{"compound": "Sr3AlV2O9", "space_group": "P-3m1, #164", "method": "r2SCAN+U", "spectral reflectance R(λ) at 450 nm [%]": 27, "spectral reflectance R(λ) at 550 nm [%]": 22, "spectral reflectance R(λ) at 633 nm [%]": 18, "spectral reflectance R(λ) at 650 nm [%]": 17}
{"compound": "YSc4Ni5", "space_group": "P4/mmm, #123", "method": "r²SCAN", "spectral reflectance R(λ) at 450 nm [%]": 38, "spectral reflectance R(λ) at 550 nm [%]": 36, "spectral reflectance R(λ) at 633 nm [%]": 43, "spectral reflectance R(λ) at 650 nm [%]": 46}
{"compound": "AuNb2S4", "space_group": "P3m1", "method": "r2SCAN+rVV10", "spectral reflectance R(λ) at 450 nm [%]": 40, "spectral reflectance R(λ) at 550 nm [%]": 37, "spectral reflectance R(λ) at 633 nm [%]": 33, "spectral reflectance R(λ) at 650 nm [%]": 32}
{"compound": "PdAu3In2", "space_group": "C2/m, #12", "method": "r²SCAN", "spectral reflectance R(λ) at 450 nm [%]": 59, "spectral reflectance R(λ) at 550 nm [%]": 69, "spectral reflectance R(λ) at 633 nm [%]": 74, "spectral reflectance R(λ) at 650 nm [%]": 75}
{"compound": "Sc5PTe5", "space_group": "C2/m, #12", "method": "r2SCAN+rVV10", "spectral reflectance R(λ) at 450 nm [%]": 36, "spectral reflectance R(λ) at 550 nm [%]": 35, "spectral reflectance R(λ) at 633 nm [%]": 32, "spectral reflectance R(λ) at 650 nm [%]": 32}
{"compound": "La4Zn3Si", "space_group": "P4/mmm, #123", "method": "r²SCAN", "spectral reflectance R(λ) at 450 nm [%]": 57, "spectral reflectance R(λ) at 550 nm [%]": 59, "spectral reflectance R(λ) at 633 nm [%]": 59, "spectral reflectance R(λ) at 650 nm [%]": 58}
{"compound": "PdPt2Cu", "space_group": "P4/mmm, #123", "method": "r²SCAN", "spectral reflectance R(λ) at 450 nm [%]": 65, "spectral reflectance R(λ) at 550 nm [%]": 70, "spectral reflectance R(λ) at 633 nm [%]": 73, "spectral reflectance R(λ) at 650 nm [%]": 74}
{"compound": "CoNi5", "space_group": "P-6m2, #187", "method": "r²SCAN", "spectral reflectance R(λ) at 450 nm [%]": 67, "spectral reflectance R(λ) at 550 nm [%]": 70, "spectral reflectance R(λ) at 633 nm [%]": 69, "spectral reflectance R(λ) at 650 nm [%]": 70}
{"compound": "Ta3VMn2", "space_group": "P4/mmm, #123", "method": "r²SCAN", "spectral reflectance R(λ) at 450 nm [%]": 54, "spectral reflectance R(λ) at 550 nm [%]": 55, "spectral reflectance R(λ) at 633 nm [%]": 54, "spectral reflectance R(λ) at 650 nm [%]": 54}
{"compound": "Sc2HfZr6", "space_group": "C2/m", "method": "r²SCAN", "spectral reflectance R(λ) at 450 nm [%]": 56, "spectral reflectance R(λ) at 550 nm [%]": 59, "spectral reflectance R(λ) at 633 nm [%]": 60, "spectral reflectance R(λ) at 650 nm [%]": 59}
{"compound": "Cu3Ag2Al2", "space_group": "C2/m, #12", "method": "r²SCAN", "spectral reflectance R(λ) at 450 nm [%]": 53, "spectral reflectance R(λ) at 550 nm [%]": 56, "spectral reflectance R(λ) at 633 nm [%]": 65, "spectral reflectance R(λ) at 650 nm [%]": 67}
{"compound": "Li2PtSb", "space_group": "F-43m, #216", "method": "r²SCAN", "spectral reflectance R(λ) at 450 nm [%]": 24, "spectral reflectance R(λ) at 550 nm [%]": 11, "spectral reflectance R(λ) at 633 nm [%]": 56, "spectral reflectance R(λ) at 650 nm [%]": 66}